Nb3Se4(11-20) (P63/m) on ZnV2O6(10-1) (C2/m); r2SCAN+rVV10; shortest interatomic distance across the interface 2.02 angstrom; interface dipole Δ -0.84 eV
Si→S substitution at the Y3Si5(0001)/Si(111) junction interface, 1.3×10¹⁴ atoms/cm²; r2SCAN (remark: a lone dopant may differ; an idealized interface; this method failed its lab check); n-type Schottky barrier height 0.07 eV; φB,p 0.71 eV
NiAl on AlGaN2(0001); r2SCAN with HSE06 band edges (remark: this method failed its lab check); barrier height ΦBn 2.11 eV; barrier height ΦBp 2.07 eV
amorphous Ba0.7Ta0.3O1.45 on Si3Ge; dielectric-dependent PBE0 (remark: a learned potential made the glass; this method failed its lab check); calculated insulator band gap 5.110 eV
C49-TiSi2 on O-terminated diamond(110); r2SCAN; interfacial energy σ -2.80 J m-2
TlInSe2(110) (I4/mcm) covered by Ba3As2O8(0001) (R-3m); r2SCAN+rVV10 with HSE06 band edges; ΔEv (Ba3As2O8 relative to TlInSe2) -2.60 eV
Nb3Os contact to α-Ga2O3(11-20); r2SCAN with HSE06 band edges (remark: this method failed its lab check); barrier height ΦBn 0.63 eV; barrier height ΦBp 4.00 eV
Y4C5(110) (Pbam) on CdSe(11-20) (P63mc); r2SCAN+rVV10; shortest interatomic distance across the interface 2.30 angstrom; interface dipole Δ -0.86 eV
PtTeSe on PdS2; r2SCAN+rVV10 with HSE06 band edges (remark: this method failed a lab check: barrier for holes); ΔEv (PdS2 relative to PtTeSe) -0.637 eV
WC(10-10) (P-6m2) on BaSrTi2O6(110) (I4mm) [perovskite (100)]; r2SCAN+rVV10 (remark: this method failed a lab check: work of separation); W_sep 1.32 J m-2
Td-MoTe2 contact to single-layer InSe; r2SCAN+rVV10 with HSE06 band edges (remark: this method failed a lab check: a barrier's change between two contacts, against spectra); barrier height ΦBn 0.778 eV; barrier height ΦBp 1.634 eV
P-4m2 InGaSb2(112) [zincblende (110)] on I-42d AgGaTe2(110), fit 2; r2SCAN+rVV10 with dielectric-dependent hybrid r2SCAN band edges (remark: not checked against measurements); ΔEv (InGaSb2 relative to AgGaTe2) 0.64 eV; ΔEc (InGaSb2 relative to AgGaTe2) -0.46 eV
Ru3Lu gate electrode on ZrO2; r2SCAN (remark: a learned potential made the glass); work function of the separated electrode 3.364 eV; work of adhesion Wad for rigid separation 3.449 J m-2
amorphous SiO2/largely crystalline HfO2 with an oxide layer of 75% Y and 25% Tl; r2SCAN with HSE06's opening (remark: a learned potential made the glass); calculated band gap of the slab 4.479 eV
GeO2(110) (P42/mnm) covered by BN(0001) (P63/mmc); r2SCAN+rVV10 with HSE06 band edges; ΔEv (BN relative to GeO2) 2.72 eV; ΔEc (BN relative to GeO2) 4.49 eV
HfW2 on GaN(000-1); r2SCAN; interfacial energy σ 0.16 J m-2
Sr(001) bonded to LaB6(111); r2SCAN+rVV10; W_sep 1.17 J m-2; min(W_sep, 2γ_metal) 0.84 J m-2; θc 0 °; equilibrium interfacial distance d0 2.31 angstrom
Cr(110) on PbF2(110) (fluorite structure); r2SCAN+rVV10 with HSE06 band edges; barrier height ΦBn 2.12 eV
In0.5625Al0.4375As/In0.625Ga0.375As0.4375P0.5625 on InP(110); HSE06 with spin–orbit coupling; ΔEc (In0.625Ga0.375As0.4375P0.5625 relative to In0.5625Al0.4375As) -0.297 eV; ΔEv (In0.5625Al0.4375As relative to In0.625Ga0.375As0.4375P0.5625) -0.033 eV; calculated Eg(In0.5625Al0.4375As) 1.299 eV; calculated Eg(In0.625Ga0.375As0.4375P0.5625) 0.969 eV
Nb3Si2(110) (P4/mbm)/Te2O5(001) (P21) interface; r2SCAN+rVV10 with HSE06 band edges (remark: this method failed a lab check: a barrier's change between two metals on one substrate); barrier height ΦBn 0.97 eV; barrier height ΦBp 2.37 eV
crystalline Ir3Tc gate electrode on ZrO2, interfacial oxygen 7 nm⁻²; r2SCAN (remark: a learned potential made the glass); work function of the separated electrode 6.360 eV; work of adhesion Wad for rigid separation 2.015 J m-2
YS contact to GaN(000-1); r2SCAN with HSE06 band edges (remark: this method failed its lab check); barrier height ΦBn 0.52 eV; barrier height ΦBp 2.64 eV
Fm-3m Na2Se(111) on Fm-3m PbS(111); r2SCAN+rVV10; W_sep 0.57 J m-2; shortest interatomic distance across the interface 2.77 angstrom; interface dipole Δ -0.66 eV
NiGe contact to Ga2AsSb(110); r2SCAN; interfacial energy σ 0.86 J m-2
Zn0.7Ti0.3O1.11N0.12 in contact with single-layer MoTe2; r2SCAN (remark: a learned potential made the glass; this method failed its lab check); density of the dielectric 4.634 g/cm^3; insulator's high-frequency relative permittivity ε∞ 4.419
Bi(0001) (R-3m) on MoO3(100) (Pnma); r2SCAN+rVV10; shortest interatomic distance across the interface 2.93 angstrom; interface dipole Δ -2.59 eV
VCoSi contact to AlGaN2(10-10); r2SCAN; interfacial energy σ 2.52 J m-2
TiAl(001) (P4/mmm) on YSb(100) (Fm-3m); r2SCAN+rVV10; W_sep 2.34 J m-2; shortest interatomic distance across the interface 2.78 angstrom; ΔΦ (TiAl relative to YSb) 0.61 eV
F-43m GaP(110) on P63mc AlN(11-20); r2SCAN+rVV10; W_sep 1.21 J m-2; shortest interatomic distance across the interface 1.82 angstrom; interface dipole Δ 0.99 eV
Ca2Ta2O7(110) (Fd-3m) covered by Gd3NbO7(100) (Cmcm); r2SCAN+rVV10 with HSE06 band edges (remark: 4f levels left out); ΔEv (Gd3NbO7 relative to Ca2Ta2O7) -1.21 eV; ΔEc (Gd3NbO7 relative to Ca2Ta2O7) -0.66 eV
Te3SeO8(001) (P-1) on CaNb2O4(011) (Pbcm); r2SCAN+rVV10; W_sep 2.07 J m-2; shortest interatomic distance across the interface 1.85 angstrom; interface dipole Δ 0.45 eV
Ir(111) bonded to CaMoO4(001); r2SCAN+rVV10 (remark: this method failed a lab check: a work of adhesion's change between two substrates); W_sep 0.74 J m-2; min(W_sep, 2γ_metal) 0.74 J m-2; θc 138 °